Compound  Space group  System  Theory  Remark  Result
CuNiPdLa$_2$  P2$_1$/m  (010) face, 6.2 Å thick layer  PBEsol  -  calculated band gap 0.00 eV
Sn$_3$Te  P4/mmm  -  r2SCAN+SOC  -  electronic density of states near the Fermi level (within about 0.2 eV) 0.424 states/eV per atom
CoBa$_2$N$_2$  -  slab model of the (001) surface, approximately 13 Å thick, indexed in the ordered unit cell, with P on the outermost N sites  PBEsol  -  electron work function 1.48 eV
rubidium lithium molybdate  P6$_3$  -  HSE06  doubtful  hole effective mass (harmonic mean over directions) 4.864 m_0
VTa$_8$  I4/mmm  (100) face, 9.7 Å thick layer  HSE06  -  calculated band gap 0.00 eV
WMo2Se2Te4  P-6m2  neutral Mo-on-W antisite, 36-atom cell, from the pure elements  r2SCAN+rVV10  -  energy of formation -0.48 eV
NbZr$_2$HfN$_4$  P4/mmm  -  PBEsol  -  enthalpy of formation -1.73 eV atom⁻¹
Al$_2$GaNi$_4$Y  R-3m  (11-20) face, 4.0 Å thick layer  LDA  -  electronic density of states near the Fermi level (within about 0.2 eV) 0.731 states/eV per atom